Calculated properties

Formula	System	Method	Remark	Result
amorphous ternary oxide containing indium and gallium in a mole ratio of 1 to 2	O atom (neighbours Ga at 1.84 Å (which has 4 O), Ga at 1.92 Å (3 O), In at 2.11 Å (5 O); 2.52 Å from the defect) at an O vacancy holding one H (charge -1; as H on metal; the missing O was bonded to 1 In and 2 Ga; nearest metals Ga at 1.8 Å, In at 2.1 Å, Ga at 2.4 Å, In at 3.0 Å and Ga at 3.6 Å)	r2SCAN ΔSCF	not checked against measurements; a learned potential made the glass; it may ionize in a larger cell; metals trap two of the electrons, and in HSE06 such forms are almost never as stable as charge +1; without the cell's charged background, about 0.2 eV higher per unit of positive charge	core-level O 1s binding-energy shift (relative to its element's mean in the defect-free film) 0.56 eV
α-cristobalite SiO2(101) with 4.9 single silanols per nm²	O atom (in C10H24N3O3W; bonded to H and O; accepting 2 H bonds from O, donating an H bond to O) of the adsorbed product of the step O-W(NtBu)2(NMe2)* + O3 → O-W(NtBu)2(NMeCH2-OOOH)* (earlier: W(NtBu)2(NMe2)2 binds at O-H and loses NMe2 as HNMe2), coverage 0.61 per nm²	HSE06 ΔSCF on r2SCAN+rVV10 geometries	not checked against measurements; the product may have lower forms; less sure, as electrons probably drifted into a level that the hole pulls down	core-level O 1s binding-energy shift (relative to O bonded to O in gaseous O3) -2.34 eV
monoclinic ZrO2(010) between TiN(001) electrodes with 5.5 more O per nm²	O atom (bonded to 3 Zr at 2.09 to 2.11 Å; 2.8 Å from the defect's centre; 4.7 Å into the monoclinic ZrO2(010) from the electrode's outer plane) at interstitial O (4.3 Å into the monoclinic ZrO2(010) from the electrode's outer plane) in a stack	LAK ΔSCF on r2SCAN geometries	atoms' shifts narrowly missed their lab check; one small model of the interface; includes a wider rearrangement of the stack	core-level O 1s binding-energy shift (relative to the same atom without the defect) -0.36 eV
bilayer of a-HfO2 on top of a-In2O3	O atom (bonded to 1 Hf at 2.09 Å and 3 In at 2.22 to 2.39 Å; 2.3 Å from the defect's centre; 2.1 Å into the amorphous In2O3 from the interface) at an O vacancy (charge +2; 2.6 Å into the amorphous In2O3 from the interface) in a stack	r2SCAN ΔSCF on HSE06 geometries	atoms' shifts narrowly missed their lab check; one small model of the interface; includes a wider rearrangement of the stack	core-level O 1s binding-energy shift (relative to the same atom without the defect) 0.32 eV
h-BN	complex formed by O substituting for N and Be substituting for B (O_N–Be_B), at the measured lattice, charge 0, atom: O with 2 B at 1.44 Å and 1 Be at 1.58 Å, part of the defect	HSE06 ΔSCF on r2SCAN geometries	such values missed their lab check	core-level O 1s binding-energy shift (relative to O on N's site at charge +1) -2.07 eV
hydroxylated m-HfO2(-111) with 2.3 terminal OH, 2.3 bridging OH and 2.3 H2O per nm²	O atom (in C5HF6O2; bonded to C; accepting 2 H bonds from O) of reacted hexafluoroacetylacetone (enol) (split into C5HF6O2 (on Hf) and H (on O)), adsorption density 0.76 nm⁻²	r2SCAN ΔSCF on r2SCAN+rVV10 geometries	not checked against measurements; other products may be lower	core-level O 1s binding-energy shift (relative to O bonded to C in gaseous Hhfac) -2.07 eV; initial-state part of the O 1s shift (relative to O bonded to C in gaseous Hhfac) -0.76 eV; final-state (screening) part of the O 1s shift (relative to O bonded to C in gaseous Hhfac) -1.31 eV
pristine Rh(111)	O atom (in OH; bonded to H, and to 3 Rh of the surface) of the adsorbed product of the step H2O → OH* + H* (H2O dissociates at a bond to H), adsorption density 1.01 nm⁻²	r2SCAN ΔSCF on r2SCAN+rVV10 geometries	not checked against measurements; the product may have lower forms	core-level O 1s binding-energy shift (relative to O bonded to 2 H in gaseous H2O, after adding the adsorbate-free surface's work function) -3.57 eV; initial-state part of the O 1s shift (relative to O bonded to 2 H in gaseous H2O, after adding the adsorbate-free surface's work function) 1.83 eV; final-state (screening) part of the O 1s shift (relative to O bonded to 2 H in gaseous H2O, after adding the adsorbate-free surface's work function) -5.40 eV
Si(001)–SiO2 interface	O atom (bonded to 2 Si at 1.62 to 1.64 Å with an angle of 167°; 3.8 Å from the defect's centre; 1.1 Å into the amorphous SiO2 from the interface) at a Si dangling bond (backed by three Si, a model of the Pb1 centre) with added Br (charge 0; at the interface) in a stack	PBEsol ΔSCF on HSE06 geometries	atoms' shifts narrowly missed their lab check; one small model of the interface	core-level O 1s binding-energy shift (relative to the mean line inside the amorphous SiO2 without the defect) -0.69 eV; initial-state part of the O 1s shift (relative to the mean line inside the amorphous SiO2 without the defect) 0.22 eV; final-state (screening) part of the O 1s shift (relative to the mean line inside the amorphous SiO2 without the defect) -0.91 eV